BrCs2ILi2O [I4mm] by evGW0@PBEsol -> computed band gap Eg 3.33 eV
P4Sc3V [P3m1] by DFT-HSE06 -> computed band gap Eg 0.00 eV
Mo2Ga [I4/mmm] by DFT-PBEsol -> computed band gap Eg 0.00 eV
MgS [P63mc], at 10 GPa by DFT-r2SCAN -> computed band gap Eg 4.27 eV